Calculated properties

Within transition-state theory on r²SCAN+rVV10, the reaction Co(CO)3(NO) → Co(CO)2(NO)* + CO* on bare Co(0001) slab (0.84 nm² cell, gas at 10 Pa) (remark: this method missed its lab check on sticking probabilities) is found to have a log10(ν / s⁻¹) of the reaction out of the adsorbed state at 250 °C of 12.9 and a log10 of the rate constant from the adsorbed state in s⁻¹ at 250 °C of 11.9.